Computed values

## rutile TiO2 with 1 In for Ti and 1 P for Ti in 8 formula units, lowest arrangement found, stress-free, space group Cm, the ideal rutile cell's axes a ≤ b
PBEsol on r²SCAN+rVV10 geometries results
remark: this method missed its lab check
optical dielectric constant along the a axis: 5.97
electronic dielectric constant ε∞ along b: 5.97
high-frequency relative permittivity parallel to the c axis: 7.31

## SrTiO3/SrZrO3 superlattice (perovskite structure, (111) orientation), (m, n) = (1, 1) cation planes, stress σ = 0, SG P21/c, pc axes a ≤ b ≤ c
PBEsol on r²SCAN+rVV10 geometries results
remark: this method missed its lab check
optical dielectric constant along the a axis: 5.36
electronic dielectric constant ε∞ along b: 5.38
high-frequency relative permittivity parallel to the c axis: 5.38

## lanthanum- and chlorine-doped TiO2 anatase (1 La in place of titanium and 1 Cl in place of oxygen in 8 formula units), most stable of the configurations considered, cell and ions relaxed without stress, Cm (No. 8), a ≤ b along the ideal anatase axes
DFT-LDA results
remark: the same calculation in PBEsol on the r2SCAN+rVV10 structure missed its lab check; the anatase cell is partly reconstructed; its symmetry isn't settled
optical dielectric constant along the a axis: 6.20
electronic dielectric constant ε∞ along b: 5.61
high-frequency relative permittivity parallel to the c axis: 5.69

## Sn-substituted rutile TiO2 (1 Sn_Ti per 8-f.u. cell), film orientation: (001), biaxial strain: +2%, SG: P1, axes: ideal rutile cell, a ≤ b
GGA-PBEsol results
remark: the same calculation in PBEsol on the r2SCAN+rVV10 structure missed its lab check
optical dielectric constant along the a axis: 6.28
electronic dielectric constant ε∞ along b: 6.30
high-frequency relative permittivity parallel to the c axis: 7.84

## rutile TiO2 with 2 Al for Ti and 1 O vacancy in 16 formula units, lowest arrangement found, (101) film clamped to the lattice of IrO2, space group Cm, the ideal rutile cell's axes
DFT-LDA results
remark: the same calculation in PBEsol on the r2SCAN+rVV10 structure missed its lab check; the rutile cell can't hold a distortion that may lower it; functionals give different space groups; for one orientation of the dopants
optical dielectric constant along the a axis: 6.40
electronic dielectric constant ε∞ along b: 6.21
high-frequency relative permittivity parallel to the c axis: 7.72

## rutile TiO2 with 4 O replaced by F and 1 titanium vacancy in a supercell of 16 formula units, lowest in energy of the arrangements tried, relaxed to σij = 0, P1 space group, indexed on the ideal rutile cell with a ≤ b
GGA-PBEsol results
remark: the same calculation in PBEsol on the r2SCAN+rVV10 structure missed its lab check
optical dielectric constant along the a axis: 6.39
electronic dielectric constant ε∞ along b: 6.45
high-frequency relative permittivity parallel to the c axis: 7.58

## rutile-phase TiO2 containing 1 Al and 1 Ta in place of Ti atoms per 8 formula units, lowest-energy config. found, (110) film strained to match MoO2, s.g. Cm, ideal rutile axes a ≤ b
DFT-LDA results
remark: the same calculation in PBEsol on the r2SCAN+rVV10 structure missed its lab check; for one orientation of the dopants
optical dielectric constant along the a axis: 6.05
electronic dielectric constant ε∞ along b: 6.05
high-frequency relative permittivity parallel to the c axis: 7.31

## perovskite phase of PbZrO3, unstressed R3c structure, pseudo-cubic axes ordered a ≤ b ≤ c
GGA-PBEsol results
remark: the same calculation in PBEsol on the r2SCAN+rVV10 structure missed its lab check
optical dielectric constant along the a axis: 6.25
electronic dielectric constant ε∞ along b: 6.26
high-frequency relative permittivity parallel to the c axis: 6.26